Computed values

PBEsol predicts that CsBiS2 in R-3m has an effective mass of electrons of 0.23 mₑ.
PBEsol gives orthorhombic InGa2Al2P5 in Imm2, #44 (remark: doubtful) an effective mass of electrons of 0.35 mₑ.
LDA predicts that tetragonal Ag2GaAlS4 in I-4, #82 has an effective mass of electrons of 0.17 mₑ.
PBEsol+D3(BJ) gives orthorhombic Be2Cd2STe3 in Pmm2, #25 an effective mass of electrons of 0.14 mₑ.
PBEsol predicts that monoclinic SiMoO5 in C2/c, #15 has an effective mass of electrons of 1.06 mₑ.
PBEsol predicts that trigonal PbAl2Si2O8 in P-3, #147 has an effective mass of electrons of 0.61 mₑ.
HSE06 predicts that K2LaBiS4 in P2/m (remark: doubtful) has an effective mass of electrons of 0.41 mₑ.
TASK gives tetragonal Al4NPAs2 in I-4, #82 an effective mass of electrons of 0.26 mₑ.
HSE06 predicts that PbSnSSe in Cm has an effective mass of electrons of 0.25 mₑ.
PBEsol gives orthorhombic Mg2Zn2S3Te in Amm2, #38 an effective mass of electrons of 0.19 mₑ.
r2SCAN predicts that PbHgSTe in Cm has an effective mass of electrons of 0.21 mₑ.
PBEsol predicts that rhombohedral Sc4InAl3N8 in R3m, #160 has an effective mass of electrons of 0.36 mₑ.
LDA gives monoclinic Al2Se5 in C2/m, #12 an effective mass of electrons of 0.22 mₑ.
LDA predicts that monoclinic KAgZn3S2O2 in Cm, #8 has an effective mass of electrons of 0.19 mₑ.
r2SCAN+rVV10 predicts that trigonal HfSn2S2Se4 in P3m1, #156 has an effective mass of electrons of 0.46 mₑ.
r2SCAN+D3(BJ)-ATM gives orthorhombic Ba2Sr2SSe3 in Pmmm, #47 (remark: doubtful) an effective mass of electrons of 0.41 mₑ.
PBEsol predicts that monoclinic Li4HCl2Br in P2/m, #10 has an effective mass of electrons of 0.45 mₑ.
PBEsol predicts that GaAlS3 in R3c has an effective mass of electrons of 0.18 mₑ.
r2SCAN predicts that monoclinic BaBiSe3 in C2/m, #12 has an effective mass of electrons of 0.18 mₑ.
r2SCAN+rVV10 gives SnHgSe2 in P63mc (remark: doubtful: the gap is so narrow that the bands may be inverted) an effective mass of electrons of 0.22 mₑ.
LDA gives monoclinic Bi2SSeTe in P2_1/m, #11 (remark: doubtful: the gap is so narrow that the bands may be inverted) an effective mass of electrons of 0.13 mₑ.
rMS-RPBEl gives CsRb3S2 in P-4m2 an effective mass of electrons of 0.39 mₑ.
r2SCAN predicts that Na3LiTe2 in P-4m2 has an effective mass of electrons of 0.25 mₑ.
rev-vdW-DF2 gives Cs2Ag2HfSe2S2 in C2 an effective mass of electrons of 0.33 mₑ.